DFT results

With TM, we obtain for GaInTi6Se (space group F-43m) a ΔE_mix vs. Fm-3m Ti6Ga2Se and Fm-3m Ti6In2Se of 5.600 meV per atom.